First-principles data

* BaAg2Sn2 in P4/nmm, no. 129: DFT (r2SCAN) states at Fermi level with spin-orbit coupling 0.46 per eV per atom
* Fe3Sn2Ge in P6/mmm, no. 191: DFT (r2SCAN) states at Fermi level with spin-orbit coupling 0.44 per eV per atom
* Sr9Sb3N2 in P-3m1, no. 164: r2SCAN+rVV10 states at Fermi level with spin-orbit coupling 0.19 per eV per atom
* PbHgHF6 in P1, no. 1: DFT (r2SCAN) states at Fermi level with spin-orbit coupling 0.13 per eV per atom
* YIr2Ge2 in P4/nmm: DFT (r2SCAN) states at Fermi level with spin-orbit coupling 0.48 per eV per atom
* Ta2WRh in P4/mmm, no. 123: DFT (r2SCAN) states at Fermi level with spin-orbit coupling 0.65 per eV per atom, cohesive energy with spin-orbit coupling 7.25 eV/atom
* NiAs-type IrSn: DFT (r2SCAN) states at Fermi level with spin-orbit coupling 0.41 per eV per atom
* ScAuZn in P-62m, no. 189: DFT (r2SCAN) states at Fermi level with spin-orbit coupling 0.62 per eV per atom
* Ag2AuIn in I4/mmm, no. 139: DFT (r2SCAN) states at Fermi level with spin-orbit coupling 0.27 per eV per atom
* CrNi4Pt7 in P-1, no. 2: DFT (r2SCAN) states at Fermi level with spin-orbit coupling 1.01 per eV per atom, cohesive energy with spin-orbit coupling 4.94 eV/atom
* Sc4IrPt5 in C2/m: DFT (r2SCAN) states at Fermi level with spin-orbit coupling 0.34 per eV per atom, cohesive energy with spin-orbit coupling 5.92 eV/atom
* Ba2GaTe in Cmcm, no. 63: r2SCAN+rVV10 states at Fermi level with spin-orbit coupling 0.07 per eV per atom
* La4CoSb2 in I4/mmm: r2SCAN+rVV10 states at Fermi level with spin-orbit coupling 0.75 per eV per atom
* CoPt6Cu in P4/mmm, no. 123: DFT (r2SCAN) states at Fermi level with spin-orbit coupling 0.77 per eV per atom, cohesive energy with spin-orbit coupling 5.05 eV/atom
* MgHf2Cu2 in P4/mbm, no. 127: DFT (r2SCAN) states at Fermi level with spin-orbit coupling 0.70 per eV per atom, cohesive energy with spin-orbit coupling 4.42 eV/atom
* Pu3F8 in Pm-3m, no. 221: DFT (r2SCAN) states at Fermi level with spin-orbit coupling 0.78 per eV per atom